First-principles data

| crystal | symmetry | case | functional | calculated minimum direct band gap [eV] | lab value |
|---|---|---|---|---|---|
| hexagonal zinc selenide | - | - | GGA-PBE | 1.390 | band gap 2.8 eV (wurtzite, 300 K, direct) |
| Hf2PbBaO6 | P4/mmm | +6.75% shear, axes [110] and [001] | GLLB-SC | 6.037 | - |
| ordered In0.6Ga0.4P0.8As0.2 | R3m | - | PBE+D3 | 0.410 | - |
| GaB3N2As2 | Pmm2 | lattice fixed to that of GaB3N2P2 | rVV10 | 0.962 | - |